[r²SCAN with HSE06 band edges] Ba4Sn3O10 (I4/mmm), interstitial O (remark: further charges may be stable): (+1/0) level relative to the valence band maximum = 0.97 eV, (+1/0) level's depth below the conduction band minimum = 2.15 eV, (0/-2) level relative to the valence band maximum = 2.73 eV, (0/-2) level's depth below the conduction band minimum = 0.40 eV
[r²SCAN with HSE06 band edges] ternary skutterudite Ge₃Ir₂S₃ (No. 148), germanium vacancy (V_Ge), 18f lattice site located at 0.02, 0.18, 0.34: zero-phonon line energy E_ZPL for capture of an electron by the defect with charge -1 = 0.93 eV, lattice relaxation energy for electron capture by the -1 charge state = 0.12 eV, mean phonon energy ħω for electron capture at q = -1 = 31 meV, lower limit of the Huang-Rhys parameter for electron capture at q = -1 = 3.9, classical barrier height Eb for radiationless electron capture at defect charge -1 = 1.37 eV, Eem (radiative e⁻ capture, initial charge -1) = 0.81 eV